Computed values

| crystal | case | functional | remark | Bader charge of the reacting Cu atom at the transition state [e] | Bader charge of the reacting Ru atom at the transition state [e] | Bader charge of the reacting C atom at the transition state [e] |
|---|---|---|---|---|---|---|
| bare Cu(111) | reaction Ru(tmm)(CO)3 → Ru(tmm)(CO)2* + CO* (Ru(tmm)(CO)3 = tricarbonyl(trimethylenemethane)ruthenium) at a full inhibitor layer of isopropanol (bound by iPrOH → C3H7O* + ½ H2; 3.4 per nm²), 1.48 nm² cell | r²SCAN+rVV10 | the inhibitors move aside, over an unknown barrier | 0.12 | 0.74 | 0.68 |